DFT results

PBEsol gives a neutral vacant Mg site (Va_Mg) in Mg₂PtPd (Cmmm) (vs. pure elements, 32 atoms/cell) a defect formation energy of 2.64 eV. PBEsol gives Sn₂Se₃(10-11) (R-3c) (5.8-Å-thick slab) a surface energy of 0.26 J/m2.